| compound | space group | case | method | result |
|---|---|---|---|---|
| CuIr2O6 | P321 | (10-10) surface | r²SCAN | work function 6.2 eV |
| rhombohedral Co3Ni2 | R-3m | V_{Co}⁰ center | r2SCAN with the RPA's correction | RPA-corrected cobalt vacancy formation energy 1.92 eV |
| VSiO3 | C2/c | - | HSE06 | heat of formation -2.8 eV per atom |
| orthorhombic Hf2CuSi4(0 2 1) surface | Cmcm | - | r²SCAN | surface energy σ 1.9 J m⁻² |